{"formula": "P63mc GaN(0001)A on P63/mmc BN(0001)", "xc": "r2SCAN+rVV10", "work of separation [J/m²]": 0.597, "shortest distance across [Å]": 1.58, "interface dipole [eV]": -0.465}
{"formula": "ZrN(100)/HgCdTe2(001) [zincblende (100)] interface", "xc": "r2SCAN+rVV10", "remark": "this method failed a lab check: work of separation", "work of separation [J/m²]": 1.16}
{"formula": "Pnma NiGe(001) on Pm-3m FeNi3(100)", "xc": "r2SCAN+rVV10", "work of separation [J/m²]": 3.65, "shortest distance across [Å]": 2.27, "contact potential [eV]": -0.247}
{"formula": "Cu3Au(111) on top of K-terminated cubic perovskite-structured KMgF3(001)", "xc": "r2SCAN+rVV10", "remark": "this method failed a lab check: a work of adhesion's change between two substrates", "work of separation [J/m²]": 0.320, "work of adhesion (at most twice the metal's surface energy) [J/m²]": 0.319, "contact angle [degrees]": 144}
{"formula": "V(110) on Zr-ended CaZrO3(010) (orthorhombic perovskite structure)", "xc": "r2SCAN+rVV10", "remark": "this method failed a lab check: a work of adhesion's change between two substrates", "work of separation [J/m²]": 2.28, "work of adhesion (at most twice the metal's surface energy) [J/m²]": 2.28, "contact angle [degrees]": 103}
{"formula": "Mg(0001)/MoP(10-11) interface, lattice match 2", "xc": "r2SCAN+rVV10", "work of separation [J/m²]": 2.45, "shortest distance across [Å]": 2.51, "contact potential [eV]": -0.590}
{"formula": "FeAl3Si2(100)/monoclinic ZrO2(110) interface", "xc": "r2SCAN+rVV10", "remark": "this method failed a lab check: work of separation", "work of separation [J/m²]": 1.56}
{"formula": "Li2CN2(101)/Mg2V2O7(001) interface", "xc": "r2SCAN+rVV10", "work of separation [J/m²]": 0.766, "shortest distance across [Å]": 1.88, "interface dipole [eV]": -0.711}
{"formula": "RuAl(100)/MnGa(001) interface", "xc": "r2SCAN+rVV10", "work of separation [J/m²]": 4.45, "shortest distance across [Å]": 2.40}
{"formula": "ThOTe(001)/RbF(100) interface", "xc": "r2SCAN+rVV10", "work of separation [J/m²]": 0.205, "shortest distance across [Å]": 3.60, "interface dipole [eV]": 0.446}
{"formula": "Fm-3m Pd(100) on I4/mmm Ca4P2O(001)", "xc": "r2SCAN+rVV10", "remark": "this method failed a lab check: work of separation", "work of separation [J/m²]": 2.24}
{"formula": "FeNi3(110)/tetragonal ZrO2(100) interface, lattice match 2", "xc": "r2SCAN+rVV10", "remark": "this method failed a lab check: work of separation", "work of separation [J/m²]": 2.57}
{"formula": "Ag3PO4(100)/SiSe2(010) interface", "xc": "r2SCAN+rVV10", "work of separation [J/m²]": 0.540, "shortest distance across [Å]": 2.65, "interface dipole [eV]": 0.990}
{"formula": "Al(111) on top of fluorite-structured CaF2(110)", "xc": "r2SCAN+rVV10", "remark": "this method failed a lab check: a work of adhesion's change between two substrates", "work of separation [J/m²]": 0.430, "work of adhesion (at most twice the metal's surface energy) [J/m²]": 0.431, "contact angle [degrees]": 126}
{"formula": "R-3m KNdS2(10-14) on Fd-3m Si(110), fit 2", "xc": "r2SCAN+rVV10", "work of separation [J/m²]": 0.796, "shortest distance across [Å]": 2.25, "interface dipole [eV]": -1.89}
{"formula": "P6/mmm TiB2(10-11) on Fm-3m TaC(100), fit 2", "xc": "r2SCAN+rVV10", "work of separation [J/m²]": 2.47, "shortest distance across [Å]": 1.61, "contact potential [eV]": 1.03}
{"formula": "rhombohedral Al2O3(01-12)/Cr2O3(01-12) interface, lattice match 2", "xc": "r2SCAN+rVV10", "work of separation [J/m²]": 3.90, "shortest distance across [Å]": 1.86, "interface dipole [eV]": 0.127}
{"formula": "Th(111)/RbPrSe2(10-14) interface", "xc": "r2SCAN+rVV10", "remark": "this method failed a lab check: work of separation", "work of separation [J/m²]": 0.833}
{"formula": "F-43m AlSb(111)B on Fm-3m Li2O(111)", "xc": "r2SCAN+rVV10", "work of separation [J/m²]": 1.03, "shortest distance across [Å]": 1.74, "interface dipole [eV]": 1.86}
{"formula": "GaSb(110)/CuGaS2(110) interface", "xc": "r2SCAN+rVV10", "work of separation [J/m²]": 0.531, "shortest distance across [Å]": 2.36, "interface dipole [eV]": -0.475}
{"formula": "Nb4O5(101)/HfB2(11-20) interface", "xc": "r2SCAN+rVV10", "work of separation [J/m²]": 2.90, "shortest distance across [Å]": 1.46, "contact potential [eV]": -0.698}
{"formula": "Li2Se(110)/LiAlGe(110) interface", "xc": "r2SCAN+rVV10", "work of separation [J/m²]": 1.24, "shortest distance across [Å]": 2.54, "interface dipole [eV]": -1.11}
{"formula": "Ia-3 Tm2O3(110) on I-42d CaGeN2(100)", "xc": "r2SCAN+rVV10", "work of separation [J/m²]": 1.95, "shortest distance across [Å]": 2.16, "interface dipole [eV]": -0.0769}
{"formula": "rhombohedral MoS2(0001)/Y2Si2O7(110) interface", "xc": "r2SCAN+rVV10", "work of separation [J/m²]": 0.343, "shortest distance across [Å]": 2.87, "interface dipole [eV]": -0.0799}